* the reaction CH3CH2OH* → CH2CH2OH* + H* on Ru(0001) precovered with 0.6 cymene per nm², 1.59 nm² cell, cymene: p-cymene: harmonic transition-state theory on rev-vdW-DF2 (remark: this method missed its lab check on clean surfaces' barriers) log10 of the rate constant of the forward reaction in s⁻¹ at 200 °C 6.3, log10 of the rate constant of the forward reaction in s⁻¹ at 300 °C 7.3, log10 of the rate constant of the forward reaction in s⁻¹ at 400 °C 8.0, log₁₀(k_−1/s⁻¹), reverse step, per site with θ = 1 for each reacting adsorbate, T = 300 °C 6.2
* the reaction IrF6* → IrF5* + F* on Ir(211) precovered with 7.3 CO per nm², 1.09 nm² cell: harmonic transition-state theory on r2SCAN+rVV10//rev-vdW-DF2 (remark: the same calculation in rev-vdW-DF2 missed its lab check on clean surfaces' barriers; the layer has a lower arrangement that the search missed; the barrier may be too high, as the path starts above the reactants' lowest state; the layer rearranges into a higher form than its reference, and a lower one may exist; may be too fast, as any rise to the separated fragments isn't counted) log10 of the rate constant of the forward reaction in s⁻¹ at 200 °C 4.0, log10 of the rate constant of the forward reaction in s⁻¹ at 300 °C 5.4, log10 of the rate constant of the forward reaction in s⁻¹ at 400 °C 6.5
* dissociation of adsorbed HCHO into adsorbed CH2 and O on Rh(111) at an EtCp precoverage of 1.9 nm⁻², slab area 1.57 × 10⁻¹⁴ cm² per cell: harmonic transition-state theory on optB88-vdW//rev-vdW-DF2 (remark: the same calculation in rev-vdW-DF2 missed its lab check on clean surfaces' barriers) log10 of the rate constant of the forward reaction in s⁻¹ at 200 °C 2.5, log10 of the rate constant of the forward reaction in s⁻¹ at 300 °C 4.4, log10 of the rate constant of the forward reaction in s⁻¹ at 400 °C 5.7, log₁₀(k_−1/s⁻¹), reverse step, per site with θ = 1 for each reacting adsorbate, T = 300 °C 3.0
* *CH3CH(CH3)CH3 → *CH3CH(CH2)CH3 + *H on the Al/Ru-terminated RuAl(110) facet: harmonic transition-state theory on rev-vdW-DF2 (remark: this method missed its lab check on barriers) log10 of the rate constant of the forward reaction in s⁻¹ at 200 °C 6.7, log10 of the rate constant of the forward reaction in s⁻¹ at 300 °C 7.7, log10 of the rate constant of the forward reaction in s⁻¹ at 400 °C 8.4, log₁₀(k_−1/s⁻¹), reverse step, per site with θ = 1 for each reacting adsorbate, T = 300 °C 6.2, log10 of the reaction probability per incident gas molecule at 300 °C -2.9
* reaction Zr(CH3O)(MeCp)(CH3)* → Zr(CH3O)(CH3)* + (MeCp)* on Al-terminated D023-ZrAl3(110): harmonic transition-state theory on RPBE//rev-vdW-DF2 (remark: the barrier may be too low, as DFT didn't follow the whole path; a much lower path may exist) log10 of the rate constant of the forward reaction in s⁻¹ at 200 °C -0.8, log10 of the rate constant of the forward reaction in s⁻¹ at 300 °C 1.7, log10 of the rate constant of the forward reaction in s⁻¹ at 400 °C 3.4, log₁₀(k_−1/s⁻¹), reverse step, per site with θ = 1 for each reacting adsorbate, T = 300 °C 3.2
* F–P bond cleavage in adsorbed PF, leaving F* and P*, on Ni2Al3(10-11) with Al termination: harmonic transition-state theory on optB88-vdW//rev-vdW-DF2 (remark: the same calculation in rev-vdW-DF2 missed its lab check on barriers) log10 of the rate constant of the forward reaction in s⁻¹ at 200 °C 9.0, log10 of the rate constant of the forward reaction in s⁻¹ at 300 °C 9.7, log10 of the rate constant of the forward reaction in s⁻¹ at 400 °C 10.1, log₁₀(k_−1/s⁻¹), reverse step, per site with θ = 1 for each reacting adsorbate, T = 300 °C -11.2
* the reaction Mo((CH3)3CN)2(N(CH3)2)2* → Mo((CH3)3CN)2(CH3NCH2)(N(CH3)2)* + H* on Mo(110) precovered with 4.6 CO per nm², 1.75 nm² cell: harmonic transition-state theory on RPBE//rev-vdW-DF2 (remark: may be too fast, as any rise to the separated fragments isn't counted) log10 of the rate constant of the forward reaction in s⁻¹ at 200 °C 9.7, log10 of the rate constant of the forward reaction in s⁻¹ at 300 °C 10.3, log10 of the rate constant of the forward reaction in s⁻¹ at 400 °C 10.8
* reaction Hf(N(CH3)2)Cp(NH)* → Hf(N(CH3)2)(Cp)* + NH* on Hf/N-terminated HfN(100): harmonic transition-state theory on rev-vdW-DF2 (remark: this method missed its lab check on barriers) log10 of the rate constant of the forward reaction in s⁻¹ at 200 °C -8.7, log10 of the rate constant of the forward reaction in s⁻¹ at 300 °C -4.9, log10 of the rate constant of the forward reaction in s⁻¹ at 400 °C -2.2, log₁₀(k_−1/s⁻¹), reverse step, per site with θ = 1 for each reacting adsorbate, T = 300 °C 9.0
* decomposition of surface-bound SiCl4 to surface-bound SiCl3 and Cl on Si-terminated CoSi2(111) bearing an EtCp precoverage of 3.4 per nm², slab area 1.49 × 10⁻¹⁴ cm² per cell: harmonic transition-state theory on rev-vdW-DF2 (remark: this method missed its lab check on clean surfaces' barriers; the layer has a lower arrangement that the search missed; the barrier may be too low, as DFT didn't follow the whole path; may be too fast, as any rise to the separated fragments isn't counted) log10 of the rate constant of the forward reaction in s⁻¹ at 200 °C -4.3, log10 of the rate constant of the forward reaction in s⁻¹ at 300 °C -1.2, log10 of the rate constant of the forward reaction in s⁻¹ at 400 °C 0.9, log10 γ (reaction probability per gas-phase collision with the surface, no blocking by the layer, 300 °C) -14.1
* reaction Cu(P(CH3)3)(acac)* → Cu(CH3C(O)CHC(CH2)O)(P(CH3)3)* + H* on Al-terminated θ-CuAl2(001) precovered with 21.9 Cu per nm², 1.83 nm² cell, acac: acetylacetonate: harmonic transition-state theory on RPBE//rev-vdW-DF2 (remark: the surface itself rearranges; a bond is so stretched that an adsorbate may be little more than its pieces; the layer rearranges into a lower form than its reference; an adsorbed state may be short-lived; it may split as it lands; counts from the reactant's rearranged layer; the top may be too high, as its layer is in a higher form than the reactant's; the layer is metastable; may be too fast, as any rise to the separated fragments isn't counted) log10 of the rate constant of the forward reaction in s⁻¹ at 200 °C -1.2, log10 of the rate constant of the forward reaction in s⁻¹ at 300 °C 1.0, log10 of the rate constant of the forward reaction in s⁻¹ at 400 °C 2.6
* decomposition of adsorbed CH3CH2CH2CH2 to adsorbed CH3CH2CH2CH and adsorbed H on silicon-terminated HfSi(210) (indexed with b < c < a): harmonic transition-state theory on r2SCAN+rVV10//rev-vdW-DF2 (remark: the same calculation in rev-vdW-DF2 missed its lab check on barriers) log10 of the rate constant of the forward reaction in s⁻¹ at 200 °C 6.2, log10 of the rate constant of the forward reaction in s⁻¹ at 300 °C 7.5, log10 of the rate constant of the forward reaction in s⁻¹ at 400 °C 8.3, log₁₀(k_−1/s⁻¹), reverse step, per site with θ = 1 for each reacting adsorbate, T = 300 °C 3.2